Computed values

tetragonal Ba₂Co₂O₅ [I4/mmm, tetragonal] by r2SCAN => magnetic moment per atom 0.00 Bohr magnetons per atom
rhombohedral CsCu₃Se₂ [R-3m, rhombohedral] by r2SCAN => r2SCAN high-frequency relative permittivity 5.07
cubic RbCo₂F₆ [F-43m, cubic] by r²SCAN+U => max. atomic moment 3.11 μB, magnetization 0.09 T, energetic preference for ferromagnetism over the lowest-lying alternative ordering -102.5 meV per magnetic atom
orthorhombic CuGaSe₂ [Pna2₁, orthorhombic] by HSE06 => calculated minimum vertical gap between the valence and conduction bands 1.46 eV [measured: CuGaSe2 (chalcopyrite, I-42d): band gap 1.63 eV (298 K, one of two listed values)]